Calculated properties

At the PET-OMAD-S (machine-learned potential) level, Bi<sub>2</sub>Se<sub>2</sub>IBr (Pmn2<sub>1</sub>) shows a polycrystalline shear modulus in the Voigt-Reuss-Hill approximation of 7.51 GPa, a Young's modulus E in the Hill approximation of 19.57 GPa, an ω<sub>max</sub>(Γ) of the simulation cell of 181.9 1/cm, a Voigt-Reuss-Hill Poisson ratio ν<sub>VRH</sub> of 0.303, a longitudinal wave velocity of the polycrystalline aggregate of 1.943 km/s and a v<sub>t</sub> (polycrystal) of 1.033 km/s.
At the PET-MAD-S 1.6 (machine-learned potential) level, tantalum tungsten oxide (TaWO<sub>3</sub>) (Cm) shows a polycrystalline shear modulus in the Voigt-Reuss-Hill approximation of 112.9 GPa, a Young's modulus E in the Hill approximation of 289.3 GPa, an ω<sub>max</sub>(Γ) of the simulation cell of 675.2 1/cm, a Voigt-Reuss-Hill Poisson ratio ν<sub>VRH</sub> of 0.282, a longitudinal wave velocity of the polycrystalline aggregate of 5.492 km/s and a v<sub>t</sub> (polycrystal) of 3.028 km/s.